Computed values

At the DFT-PBEsol level, Fe3Pt2Ni [P4/mmm] shows a mean atomic volume of 12.6 Å^3/atom.